| Crystal | System | Theory | Remark | ²H quadrupole coupling C_Q (eQV_zz/h) [MHz] | Electric field gradient asymmetry parameter |
|---|---|---|---|---|---|
| amorphous In-Ga-Zn oxide (In:Ga:Zn = 1:4:1) | H atom (of a hydroxyl; nearest O at 0.970 and 2.46 Å; its O has Zn at 2.01 Å (which has 4 O), In at 2.27 Å (5 O), In at 2.62 Å (7 O)) at interstitial H (charge +1; as a hydroxyl; nearest metals Zn at 2.4 Å, In at 2.7 Å, In at 2.8 Å, Zn at 2.9 Å and Ga at 3.2 Å) | r2SCAN | such values missed their lab check, which had only other elements; a learned potential made the glass | 0.293 | 0.02 |
| a-In–Ga–Zn–O with cation ratio In:Ga:Zn = 3:2:1 | H atom (neighbours In at 1.77 Å (which has 4 O); nearest O at 2.64 and 2.75 Å) at an O vacancy holding one H (charge -1; as H on metal; the missing O was bonded to 2 In, 1 Ga and 1 Zn; nearest metals Ga at 1.6 Å, In at 2.1 Å, In at 2.2 Å, Zn at 2.9 Å and Zn at 3.0 Å) | r2SCAN | such values missed their lab check, which had only other elements; a learned potential made the glass; it may ionize in a larger cell; metals trap two of the electrons, and in HSE06 such forms are almost never as stable as charge +1 | 0.051 | 0.03 |
| a-In-Zn-O (cation ratio In:Zn = 1:3) | H atom (neighbours In at 1.73 Å (which has 5 O), Zn at 1.73 Å (3 O); nearest O at 2.23 and 2.53 Å) at an O vacancy with one H 3.4 Å away (charge -1; as H on metal; the missing O was bonded to 3 In and 1 Zn; the metals nearest to the vacant site are In at 1.7 Å, Zn at 2.0 Å, Zn at 2.2 Å, Zn at 2.7 Å and Zn at 3.0 Å) | LAK on r²SCAN geometries | such values missed their lab check, which had only other elements; a learned potential made the glass; it may ionize in a larger cell; metals trap two of the electrons, and in HSE06 such forms are almost never as stable as charge +1 | 0.085 | 0.18 |
| amorphous Ga-Zn oxide (Ga:Zn = 5:1) | H atom (neighbours Ga at 1.53 Å (which has 3 O); nearest O at 2.64 and 2.75 Å) at an O vacancy holding two H (charge +2; as one H on metal and a hydroxyl; the missing O was bonded to 3 Ga; nearest metals Ga at 1.6 Å, Ga at 2.6 Å, Ga at 3.0 Å, Ga at 3.3 Å and Ga at 3.3 Å) | LAK on r²SCAN geometries | such values missed their lab check, which had only other elements; a learned potential made the glass | 0.087 | 0.05 |
| a-In-Zn-O (cation ratio In:Zn = 2:1) | H atom (neighbours Zn at 1.60 Å (which has 3 O), Zn at 1.62 Å (3 O); nearest O at 2.44 and 2.69 Å) at an O vacancy holding two H (charge 0; as two H on metals; the missing O was bonded to 1 In and 2 Zn; nearest metals Zn at 2.0 Å, In at 2.1 Å, Zn at 2.3 Å, In at 3.4 Å and In at 3.4 Å) | LAK on r²SCAN geometries | such values missed their lab check, which had only other elements; a learned potential made the glass | 0.066 | 0.74 |
| amorphous In-Ga-Zn oxide (In:Ga:Zn = 1:3:2) | H atom (of a hydroxyl; nearest O at 0.971 and 2.17 Å; its O has Zn at 2.01 Å (which has 4 O), In at 2.21 Å (5 O), Zn at 2.23 Å (4 O)) at interstitial H (charge +1; as a hydroxyl; nearest metals Zn at 2.4 Å, In at 2.5 Å, Zn at 2.6 Å, Ga at 2.8 Å and Zn at 3.5 Å) | HSE06 on r²SCAN geometries | such values missed their lab check, which had only other elements; a learned potential made the glass | 0.285 | 0.01 |
| a-In–Ga–Zn–O with cation ratio In:Ga:Zn = 4:1:1 | H atom (of a hydroxyl; nearest O at 0.999 and 1.79 Å; its O has In at 2.25 Å (which has 6 O), In at 2.36 Å (6 O), In at 2.37 Å (4 O)) at interstitial H (charge -1; as a hydroxyl; nearest metals In at 2.6 Å, In at 2.6 Å, In at 2.7 Å, Ga at 3.1 Å and In at 3.1 Å) | HSE06 on r²SCAN geometries | such values missed their lab check, which had only other elements; a learned potential made the glass; metals trap two of the electrons, and in HSE06 such forms are almost never as stable as charge +1; includes a lasting rearrangement of the glass | 0.200 | 0.06 |
| a-In-Ga-O (cation ratio In:Ga = 1:2) | H atom (neighbours Ga at 1.72 Å (which has 4 O), Ga at 1.75 Å (4 O); nearest O at 2.48 and 2.54 Å) at an O vacancy holding one H (charge -1; as H on metal; the missing O was bonded to 1 In and 3 Ga; nearest metals Ga at 1.7 Å, Ga at 1.9 Å, Ga at 2.2 Å, In at 2.5 Å and Ga at 3.4 Å) | LAK on r²SCAN geometries | such values missed their lab check, which had only other elements; a learned potential made the glass; it may ionize in a larger cell; metals trap two of the electrons, and in HSE06 such forms are almost never as stable as charge +1 | 0.084 | 0.04 |
| a-Ga-Zn-O (cation ratio Ga:Zn = 1:1) | H atom (of a hydroxyl; nearest O at 1.003 and 1.73 Å; its O has Ga at 1.88 Å (which has 4 O), Ga at 1.90 Å (4 O)) at interstitial H (charge +1; as a hydroxyl; nearest metals Ga at 2.4 Å, Ga at 2.5 Å, Zn at 2.8 Å, Zn at 2.8 Å and Ga at 3.0 Å) | HSE06 on r²SCAN geometries | such values missed their lab check, which had only other elements; a learned potential made the glass | 0.188 | 0.14 |
| a-Ga-Zn-O (cation ratio Ga:Zn = 2:1) | H atom (neighbours Ga at 1.72 Å (which has 4 O), Ga at 1.73 Å (3 O); nearest O at 2.73 and 2.81 Å) at an O vacancy holding one H (charge -1; as H on metal; the missing O was bonded to 2 Ga and 1 Zn; nearest metals Ga at 1.8 Å, Ga at 1.9 Å, Ga at 3.1 Å, Ga at 3.1 Å and Zn at 3.3 Å) | HSE06 on r²SCAN geometries | such values missed their lab check, which had only other elements; a learned potential made the glass; metals trap two of the electrons | 0.076 | 0.19 |
| a-In–Ga–Zn–O with cation ratio In:Ga:Zn = 2:1:1 | H atom (neighbours Zn at 1.64 Å (which has 3 O), Zn at 1.73 Å (3 O); nearest O at 2.67 and 2.71 Å) at an O vacancy with one H 2.3 Å away (charge -1; as H on metal; the missing O was bonded to 1 In, 1 Ga and 1 Zn; the metals nearest to the vacant site are Ga at 1.6 Å, In at 1.8 Å, Zn at 2.6 Å, Zn at 2.9 Å and Ga at 3.4 Å) | r2SCAN | such values missed their lab check, which had only other elements; a learned potential made the glass; metals trap two of the electrons, and in HSE06 such forms are almost never as stable as charge +1 | 0.075 | 0.24 |
| a-In-Zn-O (cation ratio In:Zn = 1:5) | H atom (neighbours Zn at 1.66 Å (which has 2 O), Zn at 1.69 Å (3 O); nearest O at 2.59 and 2.60 Å) at an O vacancy holding two H (charge 0; as two H on metals; the missing O was bonded to 4 Zn; nearest metals Zn at 1.7 Å, Zn at 2.0 Å, Zn at 2.1 Å, Zn at 2.6 Å and In at 3.1 Å) | HSE06 on r²SCAN geometries | such values missed their lab check, which had only other elements; a learned potential made the glass | 0.047 | 0.67 |
| a-Ga-Zn-O (cation ratio Ga:Zn = 1:2) | H atom (neighbours Zn at 1.62 Å (which has 3 O), Zn at 1.82 Å (4 O); nearest O at 2.60 and 2.67 Å) at an O vacancy holding one H (charge -1; as H on metal; the missing O was bonded to 4 Zn; nearest metals Zn at 1.8 Å, Zn at 1.8 Å, Zn at 2.0 Å, Zn at 2.2 Å and Ga at 3.1 Å) | HSE06 on r²SCAN geometries | such values missed their lab check, which had only other elements; a learned potential made the glass; it may ionize in a larger cell; metals trap two of the electrons, and in HSE06 such forms are almost never as stable as charge +1 | 0.070 | 0.12 |
| amorphous In-Ga-Zn oxide (In:Ga:Zn = 1:1:4) | H atom (of a hydroxyl; nearest O at 0.965 and 2.49 Å; its O has Zn at 1.93 Å (which has 4 O), In at 2.22 Å (7 O)) at interstitial H (charge -1; as a hydroxyl; nearest metals Zn at 2.5 Å, In at 2.6 Å, Zn at 2.9 Å, In at 2.9 Å and Zn at 3.4 Å) | LAK on r²SCAN geometries | such values missed their lab check, which had only other elements; a learned potential made the glass; metals trap two of the electrons, and in HSE06 such forms are almost never as stable as charge +1; includes a lasting rearrangement of the glass | 0.306 | 0.07 |
| amorphous In-Zn oxide (In:Zn = 1:2) | H atom (of a hydroxyl; nearest O at 0.995 and 1.67 Å; its O has Zn at 2.09 Å (which has 5 O), In at 2.15 Å (5 O), In at 2.16 Å (5 O)) at interstitial H (charge -1; as a hydroxyl; nearest metals Zn at 2.2 Å, Zn at 2.5 Å, Zn at 2.6 Å, In at 2.8 Å and In at 2.9 Å) | r2SCAN | such values missed their lab check, which had only other elements; a learned potential made the glass; it may ionize in a larger cell; metals trap two of the electrons, and in HSE06 such forms are almost never as stable as charge +1 | 0.201 | 0.07 |
| amorphous In-Ga-Zn oxide (In:Ga:Zn = 2:3:1) | H atom (neighbours Ga at 1.58 Å (which has 4 O), In at 2.26 Å (4 O); nearest O at 2.52 and 2.57 Å) at an O vacancy holding two H (charge +2; as one H on metal and a hydroxyl; the missing O was bonded to 2 In and 2 Ga; nearest metals Ga at 1.9 Å, Ga at 2.4 Å, In at 2.5 Å, In at 3.0 Å and In at 3.4 Å) | LAK on r²SCAN geometries | such values missed their lab check, which had only other elements; a learned potential made the glass | 0.076 | 0.11 |
| a-In-Ga-O (cation ratio In:Ga = 1:5) | H atom (of a hydroxyl; nearest O at 0.968 and 2.07 Å; its O has Ga at 1.92 Å (which has 5 O), In at 2.12 Å (5 O)) at an O vacancy holding two H (charge +2; as one H on metal and a hydroxyl; the missing O was bonded to 3 Ga; nearest metals Ga at 1.9 Å, Ga at 1.9 Å, Ga at 3.1 Å, Ga at 3.8 Å and Ga at 3.9 Å) | r2SCAN | such values missed their lab check, which had only other elements; a learned potential made the glass | 0.289 | 0.04 |
| a-In–Ga–Zn–O with cation ratio In:Ga:Zn = 1:2:1 | H atom (neighbours Ga at 1.61 Å (which has 4 O); nearest O at 2.58 and 2.63 Å) at interstitial H (charge -1; as H on metal; nearest metals Ga at 1.6 Å, Ga at 2.7 Å, Zn at 2.7 Å, Zn at 3.0 Å and Zn at 3.3 Å) | LAK on r²SCAN geometries | such values missed their lab check, which had only other elements; a learned potential made the glass; usually not the lowest form at this charge | 0.064 | 0.05 |
| a-In–Ga–Zn–O with cation ratio In:Ga:Zn = 10:1:1 | H atom (neighbours Ga at 1.64 Å (which has 4 O), In at 2.14 Å (5 O); nearest O at 2.64 and 2.72 Å) at an O vacancy holding one H (charge +1; as H on metal; the missing O was bonded to 3 In and 1 Ga; nearest metals Ga at 1.8 Å, In at 2.2 Å, In at 2.5 Å, In at 2.8 Å and In at 3.6 Å) | HSE06 on r²SCAN geometries | such values missed their lab check, which had only other elements; a learned potential made the glass; the structure isn't a minimum in HSE06 | 0.067 | 0.12 |
| a-In–Ga–Zn–O with cation ratio In:Ga:Zn = 1:3:6 | H atom (neighbours In at 1.90 Å (which has 4 O), In at 2.09 Å (5 O); nearest O at 2.54 and 2.65 Å) at an O vacancy holding two H (charge +2; as one H on metal and a hydroxyl; the missing O was bonded to 3 In and 1 Zn; nearest metals In at 2.2 Å, In at 2.4 Å, Zn at 2.5 Å, In at 3.1 Å and In at 3.2 Å) | r2SCAN | such values missed their lab check, which had only other elements; a learned potential made the glass | 0.033 | 0.69 |
| a-In-Ga-O (cation ratio In:Ga = 1:1) | H atom (of a hydroxyl; nearest O at 0.976 and 2.20 Å; its O has In at 2.16 Å (which has 5 O), In at 2.36 Å (6 O)) at interstitial H (charge +1; as a hydroxyl; nearest metals In at 2.6 Å, In at 2.6 Å, In at 3.0 Å, In at 3.4 Å and In at 3.4 Å) | r2SCAN | such values missed their lab check, which had only other elements; a learned potential made the glass | 0.271 | 0.06 |
| a-In–Ga–Zn–O with cation ratio In:Ga:Zn = 5:1:3 | H atom (neighbours Zn at 1.63 Å (which has 3 O), Zn at 1.73 Å (3 O); nearest O at 2.48 and 2.64 Å) at an O vacancy holding one H (charge +1; as H on metal; the missing O was bonded to 2 In and 2 Zn; nearest metals Zn at 1.9 Å, Zn at 2.0 Å, In at 2.2 Å, In at 2.4 Å and Ga at 3.3 Å) | LAK on r²SCAN geometries | such values missed their lab check, which had only other elements; a learned potential made the glass | 0.063 | 0.39 |
| amorphous InGaZnO4 | H atom (of a hydroxyl; nearest O at 0.978 and 1.76 Å; its O has In at 2.05 Å (which has 6 O), In at 2.12 Å (6 O)) at interstitial H (charge +1; as a hydroxyl; nearest metals Ga at 2.3 Å, In at 2.5 Å, Zn at 2.5 Å, In at 2.8 Å and In at 3.4 Å) | HSE06 on r²SCAN geometries | such values missed their lab check, which had only other elements; a learned potential made the glass; includes a lasting rearrangement of the glass | 0.246 | 0.09 |
| a-In–Ga–Zn–O with cation ratio In:Ga:Zn = 3:1:2 | H atom (of a hydroxyl; nearest O at 1.007 and 1.66 Å; its O has Ga at 1.92 Å (which has 4 O), Zn at 2.21 Å (3 O), In at 2.23 Å (6 O)) at interstitial H (charge -1; as a hydroxyl; nearest metals Ga at 2.3 Å, Zn at 2.6 Å, In at 2.7 Å, Ga at 2.8 Å and In at 2.8 Å) | r2SCAN | such values missed their lab check, which had only other elements; a learned potential made the glass; it may ionize in a larger cell; metals trap two of the electrons, and in HSE06 such forms are almost never as stable as charge +1 | 0.179 | 0.05 |
| a-In-Zn-O (cation ratio In:Zn = 5:1) | H atom (neighbours In at 1.77 Å (which has 5 O), In at 1.89 Å (5 O); nearest O at 2.64 and 2.66 Å) at interstitial H (charge -1; as H on metal; nearest metals In at 1.8 Å, In at 1.9 Å, In at 3.0 Å, In at 3.5 Å and Zn at 3.6 Å) | HSE06 on r²SCAN geometries | such values missed their lab check, which had only other elements; a learned potential made the glass; usually not the lowest form at this charge | 0.088 | 0.10 |
| a-In–Ga–Zn–O with cation ratio In:Ga:Zn = 2:1:2 | H atom (of a hydroxyl; nearest O at 0.973 and 2.12 Å; its O has Zn at 2.03 Å (which has 4 O), In at 2.08 Å (5 O)) at an O vacancy holding two H (charge +2; as one H on metal and a hydroxyl; the missing O was bonded to 2 In and 1 Zn; nearest metals In at 1.8 Å, Zn at 2.5 Å, Zn at 2.7 Å, In at 2.8 Å and Zn at 3.2 Å) | r2SCAN | such values missed their lab check, which had only other elements; a learned potential made the glass; the structure isn't a minimum in HSE06; includes a lasting rearrangement of the glass | 0.270 | 0.08 |
| Ga₂O₃ in the amorphous phase | H atom (of a hydroxyl; nearest O at 0.973 and 2.11 Å; its O has Ga at 1.89 Å (which has 4 O), Ga at 1.92 Å (4 O)) at interstitial H (charge +1; as a hydroxyl; nearest metals Ga at 2.4 Å, Ga at 2.5 Å, Ga at 2.7 Å, Ga at 3.0 Å and Ga at 3.5 Å) | r2SCAN | such values missed their lab check, which had only other elements; a learned potential made the glass; includes a lasting rearrangement of the glass | 0.271 | 0.08 |
| a-In-Ga-O (cation ratio In:Ga = 2:1) | H atom (neighbours In at 1.91 Å (which has 5 O), In at 1.95 Å (5 O); nearest O at 2.56 and 2.57 Å) at an O vacancy holding two H (charge 0; as two H on metals; the missing O was bonded to 4 In; nearest metals In at 2.2 Å, In at 2.2 Å, In at 2.3 Å, In at 2.4 Å and Ga at 3.7 Å) | HSE06 on r²SCAN geometries | such values missed their lab check, which had only other elements; a learned potential made the glass | 0.038 | 0.84 |
| amorphous Ga-Zn oxide (Ga:Zn = 1:5) | H atom (of a hydroxyl; nearest O at 0.993 and 2.90 Å; its O has Zn at 2.03 Å (which has 4 O), Zn at 2.07 Å (5 O), Zn at 2.24 Å (4 O)) at interstitial H (charge -1; as a hydroxyl; nearest metals Zn at 2.2 Å, Zn at 2.3 Å, Zn at 2.3 Å, Zn at 2.4 Å and Zn at 2.5 Å) | HSE06 on r²SCAN geometries | such values missed their lab check, which had only other elements; a learned potential made the glass; it may ionize in a larger cell; metals trap two of the electrons, and in HSE06 such forms are almost never as stable as charge +1 | 0.223 | 0.06 |
| a-In–Ga–Zn–O with cation ratio In:Ga:Zn = 3:1:1 | H atom (of a hydroxyl; nearest O at 1.013 and 1.58 Å; its O has Zn at 2.01 Å (which has 4 O), In at 2.12 Å (4 O), Zn at 2.18 Å (5 O)) at interstitial H (charge -1; as a hydroxyl; nearest metals In at 2.3 Å, Zn at 2.3 Å, Zn at 2.6 Å, In at 2.7 Å and In at 2.8 Å) | r2SCAN | such values missed their lab check, which had only other elements; a learned potential made the glass; it may ionize in a larger cell; metals trap two of the electrons, and in HSE06 such forms are almost never as stable as charge +1 | 0.165 | 0.08 |